Crystal & Space group & System & Method & Remark & Surface formation energy [J m⁻²] \\
\hline
ScGaN$_{2}$ & P3m1, #156 & (11-20)-oriented surface, slab thickness = 6.7 Å & PW91 & doubtful: it includes the strain energy of another functional's geometry & 1.5 \\